ωB97X-D3(BJ) predicts that the first-order saddle point on the gas-phase protolysis pathway from Al(CH3)2Cl + PH3 to Al(CH3)2(PH2) + HCl (on the singlet potential energy surface) has a length of the developing hydrogen–chlorine bond of 1.43 angstrom and a Mayer bond order of the incipient H···Cl bond of 0.63.
ωB97X-D3(BJ) gives the TS for gas-phase protolytic ligand exchange between InCl3 and CH3C(O)OH forming In(CH3C(O)O)Cl2 with release of HCl (on the singlet potential energy surface) a length of the developing hydrogen–chlorine bond of 1.32 angstrom and a Mayer bond order of the incipient H···Cl bond of 0.87.
ωB97X-D3(BJ) predicts that the TS for gas-phase protolytic ligand exchange between ReCl5 and HN(CH3)2 forming Re(N(CH3)2)Cl4 with release of HCl (triplet channel) has a length of the developing hydrogen–chlorine bond of 1.42 angstrom and a Mayer bond order of the incipient H···Cl bond of 0.69.
ωB97X-D3(BJ) predicts that the TS for gas-phase protolytic ligand exchange between Ti(CH3)Cl3 and CH3CH(CH3)OH forming Ti(CH3CH(CH3)O)(CH3)Cl2 with release of HCl (on the singlet potential energy surface) has a length of the developing hydrogen–chlorine bond of 1.45 angstrom and a Mayer bond order of the incipient H···Cl bond of 0.64.
ωB97X-D3(BJ) gives the pre-reaction complex of the gas-phase protolysis ZrCl4 + CH3SH → Zr(CH3S)Cl3 + HCl (spin multiplicity 1) a H–Cl separation for the bond created by the reaction of 3.31 angstrom and a Mayer bond order of the H–Cl bond formed in the reaction of 0.00.
ωB97X-D3(BJ) gives the first-order saddle point on the gas-phase protolysis pathway from SiCl(CH3)3 + PH3 to CH3Si(CH3)2PH2 + HCl (step 1 of 2 on the singlet surface) a H–Cl separation for the bond created by the reaction of 2.98 angstrom and a Mayer bond order of the H–Cl bond formed in the reaction of 0.00.
ωB97X-D3(BJ) gives the reactant complex of the protolysis reaction WOCl4 + HN(CH3)2 → WO(N(CH3)2)Cl3 + HCl in the gas phase (spin multiplicity 1) a H–Cl separation for the bond created by the reaction of 2.72 angstrom and a Mayer bond order of the H–Cl bond formed in the reaction of 0.00.
ωB97X-D3(BJ) gives the first-order saddle point on the gas-phase protolysis pathway from InCl3 + PH3 to In(PH2)Cl2 + HCl (on the singlet potential energy surface) a length of the developing hydrogen–chlorine bond of 1.53 angstrom and a Mayer bond order of the incipient H···Cl bond of 0.51.